{"compound": "KB5O6(OH)4·2H2O", "space_group": "Aea2, No. 41", "method": "r²SCAN+rVV10 and r²SCAN", "strongest infrared line [cm-1]": 2988, "strongest infrared line's intensity [km/mol]": 4818, "total infrared intensity [km/mol]": 26437, "highest polar longitudinal frequency [cm-1]": 3557}
{"compound": "Mg3Sn(CO3)4", "space_group": "R32, No. 155", "method": "r2SCAN meta-GGA", "powder d [pm/V]": 1.73, "largest d with pump and harmonic polarised alike [pm/V]": 2.50, "Miller ratio [pm/V]": 0.189}
{"compound": "MgAl2S4", "space_group": "Pnma", "method": "r2SCAN meta-GGA", "mean longitudinal polar phonon [meV]": 53}
{"compound": "2-manganese tetraphosphide", "system": "valence-band holes", "method": "r²SCAN + SOC", "remark": "The undoped crystal's own electrons and holes change the coefficient by 10 μV/K or more up to 10¹⁸ per cm³ at 600 K and up to 10²⁰ at 900 K, and the second set's often at heavier doping and lower temperature too. Those values, of which some even have their sign reversed, hang on the gap, and on giving electrons and holes the same relaxation time. r2SCAN usually makes a gap too narrow. HSE06 gives these bands a gap of 1.52 eV", "Seebeck coefficient at 600 K (doping 1e+18 per cm³) [μV/K]": 436, "Seebeck coefficient at 600 K (doping 1e+19 per cm³) [μV/K]": 511, "Seebeck coefficient at 600 K (doping 1e+20 per cm³) [μV/K]": 324, "Seebeck coefficient at 600 K (doping 1e+21 per cm³) [μV/K]": 162}
{"compound": "KLiTmF5", "space_group": "P21/c, No. 14", "system": "at a temperature of 300 K", "method": "r2SCAN meta-GGA", "lattice thermal conductivity [W/(m K)]": 2.2, "isotopically pure lattice thermal conductivity [W/(m K)]": 2.2, "lattice thermal conductivity in 100 nm grains [W/(m K)]": 1.8, "lattice thermal diffusivity [mm²/s]": 0.81, "isochoric heat capacity [MJ/(m³ K)]": 2.72, "heat capacity weighted anharmonic linewidth percent of frequency": 3.9}
{"compound": "AgBiO2", "space_group": "P21/m, No. 11", "method": "r²SCAN+rVV10", "highest phonon frequency [cm-1]": 627, "highest longitudinal phonon frequency at gamma [cm-1]": 627, "mean phonon frequency [cm-1]": 243, "Debye temperature of the mean phonon frequency [K]": 465, "widest phonon gap [cm-1]": 62, "zero point energy [meV/atom]": 45.1}
{"compound": "Ga-1212 Sr2EuCu2GaO7", "system": "at a temperature of 600 K", "method": "r2SCAN meta-GGA", "frequency below which heat is carried in 100 nm grains (50%) [cm-1]": 71, "frequency below which heat is carried in 100 nm grains (90%) [cm-1]": 386}
{"compound": "MnZrSe4", "space_group": "C2/m, No. 12", "method": "r²SCAN+rVV10", "remark": "without LO-TO splitting", "top optical phonon [cm⁻¹]": 265}